Calculated properties

* Zr3CoAl3Sn2 (P-62m), (10-10) surface, 18.1 Å film: HSEsol electronic DOS in a window of about ±0.2 eV centered on the Fermi energy 0.291 states/eV per atom, spin polarisation of the electronic states near the Fermi level 9.46 %, largest local magnetic moment (spin contribution) 1.432 Bohr magnetons
* Zr<sub>10</sub>Ga<sub>3</sub>Bi<sub>3</sub> (P-62m, no. 189): PET-OMat-S (machine-learned potential) C<sub>44</sub> 34.74 GPa, ν<sub>VRH</sub> 0.325
* SrHOI (P6<sub>3</sub>mc, no. 186), Te<sub>I</sub> defect, 1 out of 8: HSE calculated maximum gap around the Fermi energy 3.033 eV, calculated ε(lowest unoccupied) − ε(highest occupied) 0.000 eV, cell spin magnetic moment 1 Bohr magnetons, largest local magnetic moment (spin contribution) 0.563 Bohr magnetons
* CdSnAs<sub>2</sub> (P-4m2, no. 115), Si<sub>As</sub> defect, 1 out of 16: r²SCAN calculated ε(lowest unoccupied) − ε(highest occupied) 0.000 eV